Computed values

Q: What does r2SCAN+rVV10 give for the (010) In5 P3 Te3 surface [Pmm2]?
A: The surface energy γ is 0.50 J/m2.

Task: estimate the r2SCAN result for B2 Ce1 Ni1 Ru2 [Cmmm].
Answer: density 9.38 g/cm^3, energy relative to the most stable decomposition products -42 meV per atom, cohesive energy 6.18 eV/atom and density of states at the Fermi level 0.57 per eV per atom

Q: What does r2SCAN give for the (311) Co4 Fe1 Ni8 surface [C2/m]?
A: The work function φ is 4.96 eV.

Q: What does DD-r2SCANH with spin-orbit coupling give for Ga4GeSb2Te [I-42m]?
A: The computed electronic band gap is 0.66 eV.

Q: What does r2SCAN give for CaCd2As2 [P-3m1] (elements: Ca and Cd)?
A: The ΔE for the lowest-energy Ca↔Cd site swap is 1.62 eV.

Q: What does HSE06 give for LaBiO3 [R3c]?
A: The volume is 17.8 Å³ per atom.

Q: What does r2SCAN give for Ag2ZnP2O7 [P42/mnm]?
A: The net magnetic moment μ is 0.00 μB/atom.

Q: What does r2SCAN give for Pd1 Sb3 Zr5 [P63/mcm]?
A: The net magnetic moment μ is 0.00 μB/atom.

Q: What does r2SCAN give for Au1 Ge17 N18 Zr36 [P-6m2]?
A: The bulk modulus is 166 GPa.

Q: What does r2SCAN+U give for Ni1 O3 Zr1 [R-3]?
A: The highest magnetic moment on any atom is 1.71 μ_B, the magnetization is 0.00 T and the min(E_non-FM) − E_FM is -2 meV per magnetic atom.

Task: estimate the r2SCAN+rVV10 result for YNiSb [F-43m].
Answer: G 63 GPa and E-modulus 157 GPa

Task: estimate the r2SCAN+U result for Ca15 Cu16 Fe1 O32 [I4/mmm].
Answer: G 63 GPa and E-modulus 165 GPa

Q: What does r2SCAN+rVV10 give for In1 Te1 Tm2 [P4/mmm] (remark: 4f moments left out)?
A: The net magnetic moment μ is 0.00 μB/atom.

Task: estimate the r2SCAN result for Fe1 Ga1 Mn4 [Cmmm].
Answer: E_f -0.08 eV/atom

Task: estimate the r2SCAN+rVV10 result for a neutral Se vacancy in CsAgSe4 [P212121] (Se-rich).
Answer: defect formation enthalpy ΔH_f 0.75 eV

Task: estimate the RPBE result for the (001) Mg1 Ni2 Si2 surface [Cmcm].
Answer: C adsorption energy (RPBE) 2.891 eV, adsorption energy of CH3 calculated with the RPBE functional 0.53 eV and RPBE adsorption energy difference ΔE_C − ΔE_CH3 2.36 eV

Task: estimate the r2SCAN result for Y4Ge5Si2 [P2/m].
Answer: bulk modulus 83 GPa

Q: What does optB86b-vdW give for ordered ZrSe1.5S1.5 [Pm]?
A: The density is 4.70 g/cm^3 and the energy relative to the most stable decomposition products is 54 meV per atom.

Task: estimate the evGW0 result for Be1 Hg2 Te3 [Cmc21].
Answer: computed electronic band gap 1.34 eV

Q: What does r2SCAN+rVV10 give for the (211) Bi3 Pb5 surface [Amm2]?
A: The surface energy γ is 0.41 J/m2.

Q: What does r2SCAN give for the (100) Al1 Si2 Zr2 surface [P4/mbm]?
A: The work function φ is 4.26 eV.

Q: What does the study of adsorption in HSE06 (starting from r2SCAN+rVV10's structures) give for the (100) Be2 Mg1 Se3 surface [Cmc21]?
A: The DFT-HSE06 adsorption energy of atomic oxygen is 1.12 eV, the DFT-HSE06 adsorption energy of atomic sulfur is 0.84 eV and the E_ads(O) − E_ads(S) (HSE06) is 0.28 eV.

Task: estimate the r2SCAN result for monoclinic perovskite BiScO3.
Answer: density 7.28 g/cm^3, energy relative to the most stable decomposition products 25 meV per atom and cohesive energy 5.51 eV/atom

Q: What does r2SCAN give for the (10-13) Cu5 Ir1 La3 surface [P-6m2]?
A: The surface energy γ is 0.99 J/m2.